* MeC(NMe)2 adsorbed on the Co/Si-terminated CoSi$_2$(110) surface, 1.21 nm² cell, Me-amd: N,N'-dimethylacetamidinate: RPBE//rev-vdW-DF2 (remark: not checked against measurements; the surface itself rearranges; a forced packing, past saturation) mean energy of formation per adspecies at a surface density of 4.1 nm⁻², relative to CH$_4$(g), NH$_3$(g) and H$_2$(g) 6.25 eV
* NH* + * → H* + N* on Ni(111), with * a surface site: r2SCAN+rVV10//rev-vdW-DF2 (remark: the same calculation in rev-vdW-DF2 missed its lab check) energy barrier for the surface reaction from the adsorbed initial state 1.47 eV
* isolated slab of 6 cation layers cut parallel to the (100) plane of β-Ga$_2$O$_3$ (space group C2/m), indices based on a 12.2 × 3.0 × 5.8 Å unit cell, 2×1 supercell, coverage of 4 H$_2$O per 35 Å² on each side: PBEsol on r2SCAN+rVV10 geometries (remark: not checked against measurements) energy relative to the bulk β (C2/m) phase and free H2O at 0 K -133.1 meV per cation
* the reaction H2* → 2 H* on Ru(0001) precovered with 11.8 O per nm², 1.02 nm² cell: r2SCAN+rVV10//rev-vdW-DF2 (remark: the same calculation in rev-vdW-DF2 missed its lab check on clean surfaces' barriers) activation energy of the reverse reaction from the separately adsorbed products 0.51 eV, TS energy vs. gas-phase reactant 0.01 eV
* bare Cu(111), C atom (in C6H6N; bonded to H and 2 C; one of 4 alike) of the adsorbed product of the step aniline → NHPh* + H* (aniline dissociates at a bond to H), coverage 1.14 per nm²: PBEsol ΔSCF on r2SCAN+rVV10 geometries (remark: not checked against measurements; the product may have lower forms) shift in carbon 1s binding energy, after addition of the substrate's work function before adsorption, from that of carbon bonded to H and 2 C in aniline vapour (1.39 and 1.40 Å from its non-hydrogen neighbours) -0.84 eV
* low-density a-InGaZnO$_4$ (5.24 g/cm³) with interstitial H, 168-atom model no. 6: HISS (remark: a learned potential made the glass; the activation energy is too high, to judge by measurements) long-range diffusion barrier relative to the most stable site, q = +1 1.55 eV
* HfBr$_3$ adsorbate on the Hf/N-terminated HfN(100) facet: rev-vdW-DF2 ΔE$_{ZPE}$ upon adsorption 0.02 eV, sum of net atomic Bader charges over the adsorbate -0.58 e, adsorbate-induced work function change, one adsorbate per 1.03 nm² 0.73 eV, largest harmonic frequency of the adsorbed species 200 cm-1
* In-Ga-O in the amorphous phase (In:Ga at. ratio 2:1), O atom (bonded to 2 In and 1 Ga; 3.65 Å from the defect) at an O vacancy (charge +2; the missing O was bonded to 1 In and 2 Ga; nearest metals Ga at 2.3 Å, Ga at 2.4 Å, In at 2.4 Å, Ga at 3.1 Å and Ga at 3.1 Å): r2SCAN (remark: not checked against measurements; a learned potential made the glass; the structure isn't a minimum in HSE06; includes a lasting rearrangement of the glass; without the cell's charged background, about 0.2 eV higher per unit of positive charge; with the core hole its sign may differ) O 1s binding energy shift without final-state effects, relative to the O average in the defect-free film 0.40 eV, initial-state contribution to the O 1s binding energy shift, referenced to the same atom with no defect present 0.12 eV
* alpha-quartz silica in P3$_2$21, oxygen self-interstitial adjacent to a hydrogen interstitial (O$_{\mathrm{i}}$–H$_{\mathrm{i}}$), charge +1, C1 symmetry, local vibrational mode: the 3rd highest of 3, mainly a stretch of O-O, in a phonon gap: r2SCAN (remark: its lab check passed, but had no case like this; may lie within the host's longitudinal optical band) harmonic ¹⁶O → ¹⁸O isotope shift for the defect O atom -21.8 cm-1
* C on Si's site near the interface of SiO2 on the polar faces of 4H-SiC, 1.4 Å into the 4H-SiC from interface 2, the C face, (000-1), of 4H-SiC against SiO2, at a site bonded to 4 C, Fermi level at the VBM of 4H-SiC, against graphite and Si: HISS (remark: one site in one model; not checked against measurements) ΔE$_f$, charge state +1 3.58 eV, ΔE$_f$, charge state 0 3.77 eV, ΔE$_f$, charge state -1 7.72 eV
* amorphous Al2O3 on SnO(001), mean line of the regular Sn atoms inside the SnO in a stack: r2SCAN ΔSCF on HSE06+D3(BJ) geometries (remark: one small model of the interface) Sn 3d5/2 core-level binding energy with respect to the valence band maximum of SnO, calibrated against one experimental line 486.45 eV
* polar orthorhombic (Pca21) HfO2 with uncompensated vacancies on 3.12% of the O sites, clamped to the polar phase's (111) plane at -2% biaxial strain, in its own lowest orientation, Hf32O62 cell: HSE06 on r2SCAN+rVV10 geometries (remark: not checked against measurements) energy above the polar Pca2_1 film -0.4 meV per formula unit
* regular Ga–O bond near the interface between amorphous InGaZnO$_4$ and amorphous Al$_2$O$_3$ on top of it, 2.3 Å into the amorphous InGaZnO4 from interface 1, total charge 0, reaction: among the atoms of Ga-O + HF, a step that breaks Ga-O and O-H and forms O-H: r2SCAN (remark: one path at one site in one model; a more direct path may be much lower; not checked against measurements) transition-state energy relative to the isolated neutral site and gas-phase HF 0.11 eV
* AlN(10-10), with one OH on each top Al and one H on each top N, etch step *Al + *OH + HCl(g) → *Al-Cl + H2O(g) (HCl turning OH into H2O), 0.93 nm² cell: r2SCAN+rVV10 (remark: not checked against measurements; a higher saddle may lie on the way; the saddle covers only a later part of the step; the surface is metastable, as it has a lower form) reaction barrier relative to the initial structure of the pathway 0.63 eV, barrier height relative to the separated reactants -0.13 eV
* an isolated pair of neutral V and Zn atoms, lowest electronic state found, spin-unrestricted: scalar-relativistic Hartree-Fock (remark: unlike r2SCAN's) excess of α over β electrons at an interatomic distance of 0.5 Å 5, excess of α over β electrons at an interatomic distance of 0.6 Å 5, excess of α over β electrons at an interatomic distance of 1 Å 5
* hexagonal InTaS$_2$ in P6$_3$/mmc, r²SCAN geometry: r2SCAN + SOC (remark: without dispersion, so weakly bound layers or chains may lie too far apart) average carrier speed at the Fermi level 5.01 ×10⁵ m/s